Simulation summary

ScVN2Cl2 (space group P21/m) by PBE -> calculated energy gap 0.83 eV
SrNaP (space group F-43m, No. 216) by HSE06 -> calculated direct band gap 2.56 eV
LiOH (space group P4/nmm, No. 129) by r2SCAN+rVV10 -> density 1.56 g/cm^3, cohesive energy (E_coh) 3.93 eV per atom [observed: density = 1.46 g/cm³, cohesive energy = 1111.1 kJ/mol (298 K)]
RhDyTe (space group F-43m, No. 216) by PBE -> density 9.40 g/cm^3, formation energy with respect to competing phases -68 meV atom⁻¹, total density of states (TDOS) at E_F 0.00 per eV per atom
AgLiRb2Cl6 (space group I4/mmm, No. 139) by HSE06 -> calculated direct band gap 1.42 eV
ordered CuI0.25Br0.5Cl0.25 (space group P-42m, No. 111) by r2SCAN+rVV10 -> net magnetization 0.00 μB/atom
HfAc3As5 (space group P63/m, No. 176) by r²SCAN -> formation energy per atom -1.45 eV per atom
SrEuAs2 (space group P-62m) by r2SCAN+rVV10 -> bulk modulus 47 GPa
Au6USrSi2 (space group P4mm, No. 99) by PBE -> formation energy per atom -0.36 eV per atom
LuSI (space group Pmmn, No. 59) by PBE -> average volume per atom 37.0 Å³/atom
MgAl2O(BO3)2 (space group R-3) by HSE06 -> net magnetization 0.00 μB/atom
LuLi3P2 (space group P-3m1, No. 164) by r²SCAN -> net magnetization 0.00 μB/atom
SrMgC2O6 (space group R-3c, No. 167) by DD-r2SCANH with spin-orbit coupling -> offset of the lowest direct gap above the band gap computed with DD-r²SCANH 0.06 eV
K3W2Cl9 (space group R32) by r²SCAN -> highest magnetic moment on any atom 1.25 μB, volume magnetization μ_0M 0.00 T, energy change from FM to the most stable non-FM ordering -131 meV per magnetic atom
RbRh4As4 (space group I4/m) by r2SCAN+rVV10 -> formation energy per atom -0.43 eV per atom
CuBa2F6 (space group Cmce, No. 64) by PBEsol (remark: the magnetic order is undecided) -> highest magnetic moment on any atom 0.70 μB, volume magnetization μ_0M 0.09 T, energy change from FM to the most stable non-FM ordering 0.0 meV per magnetic atom
MoSi2-type ZnTi2 by r²SCAN -> formation energy per atom -0.18 eV per atom
ThAlSbO6 (space group P312, No. 149) by HSE06 -> calculated direct band gap 5.93 eV
IrPr2LiO6 (space group P21/c, No. 14) by PBE -> density 7.65 g/cm^3, formation energy with respect to competing phases -63 meV atom⁻¹, total density of states (TDOS) at E_F 0.46 per eV per atom
FeSbO2F2 (space group C2/c, No. 15) by r2SCAN+U fit to orders, Monte Carlo -> T_N (fit to magnetic configurations) 170 K
SnFeF8 (space group C2/m, No. 12) by r2SCAN+U -> formation energy per atom -2.34 eV per atom
Fe3MnSi (space group R3m, No. 160) by r²SCAN -> highest magnetic moment on any atom 2.76 μB, volume magnetization μ_0M 1.94 T, magnitude of the spin polarisation P at the Fermi energy 14 %, energy change from FM to the most stable non-FM ordering 38.8 meV per magnetic atom
Zn2SiTe4 (space group I-42m) by r2SCAN+rVV10 -> net magnetization 0.00 μB/atom
AuLa (space group Pnma, No. 62) by PBE -> calculated energy gap 0.00 eV